Calculated properties

According to DFT-PBEsol, MoW$_2$O$_9$ (space group Cmmm) (under +1.12% shear between [001] and [100]) has a mean NN distance of 1.898 Å, a shortest O–neighbor distance in the first coordination shell of 1.895 Å and a longest O bond length in the first coordination shell of 1.904 Å. At the DFT-PBE level, CoRu$_5$ (space group P-3m1) ((0001) in-plane biaxial strain of -3%) shows a lattice strain perpendicular to the (0001) planes of 1.688 %. At the r2SCAN+D3(BJ) level, an isolated sheet of Bi$_2$Te$_2$Se shows a conduction band minimum below the vacuum level of 4.44 eV. According to PET-OMat-S (machine-learned potential), SiGe (space group C2/m) has a shear modulus (VRH average) of 52.61 GPa, an E$_{VRH}$ of 126.8 GPa, a ν$_{VRH}$ of 0.206, an empirically predicted hardness H$_V$ of 7.943 GPa, a v$_L$ (polycrystal) of 6.104 km/s and an aggregate shear-wave velocity V$_S$ of 3.716 km/s.